Computed values

Compound	Space group	Case	experimental value	Method	Result
α-magnesium chloride	-	-	formation enthalpy -642 kJ/mol (standard enthalpy, from Born-Haber cycle data)	r2SCAN+D3(BJ)	ΔE<sub>f</sub> -2.2 eV atom⁻¹
ordered Mg<sub>0.25</sub>Zn<sub>0.75</sub>ZrRh	No. 107	-2.4% uniaxial deformation along [001], cell otherwise fixed	-	optB88-vdW	density of states within about 0.4 eV of the Fermi energy 0.600 states/eV per atom